First-principles data

monoclinic CuFe3(PO4)4 (No. 6) was studied in r²SCAN+U, where its closest P–O contact distance equals 1.51 angstrom, its closest Cu–O contact distance equals 1.91 angstrom and its closest Fe–O contact distance equals 1.91 angstrom. Within r²SCAN, rhombohedral iron technetium oxide (FeTc3O12) (No. 161) is found to have a closest Tc–O contact distance of 1.67 angstrom and a closest Fe–O contact distance of 1.97 angstrom. Within r²SCAN, Ti3GeO (Cmcm) is found to have a closest Ti–O contact distance of 2.06 angstrom and a closest Ti–Ge contact distance of 2.57 angstrom. Within r²SCAN, HfNb2B6 (P6/mmm) is found to have a distance between nearest boron atoms of 1.79 angstrom, a closest Nb–B contact distance of 2.46 angstrom and a closest Hf–B contact distance of 2.47 angstrom. tetragonal strontium silver bismuth antimonide (SrAg2BiSb) (No. 129) was studied in r²SCAN+rVV10, where its closest Ag–Sb contact distance equals 2.66 angstrom, its closest Ag–Bi contact distance equals 2.96 angstrom and its closest Sr–Sb contact distance equals 3.52 angstrom. Within r²SCAN, monoclinic lanthanum cerium plutonium nitride (La2CePuN4) (No. 10) is found to have a closest Ce–N contact distance of 2.47 angstrom, a closest Pu–N contact distance of 2.48 angstrom and a closest La–N contact distance of 2.66 angstrom. monoclinic Y2WCoSi2C (No. 8) was studied in r²SCAN, where its closest Co–C contact distance equals 1.83 angstrom, its closest W–C contact distance equals 1.93 angstrom, its closest Co–Si contact distance equals 2.33 angstrom and its closest Y–C contact distance equals 2.58 angstrom. triclinic C22H28N2O4 (No. 2) was studied in r²SCAN+rVV10, where its closest H–O contact distance equals 1.03 angstrom, its closest C–H contact distance equals 1.08 angstrom, its closest C–N contact distance equals 1.28 angstrom, its closest C–O contact distance equals 1.34 angstrom and its distance between nearest carbon atoms equals 1.38 angstrom.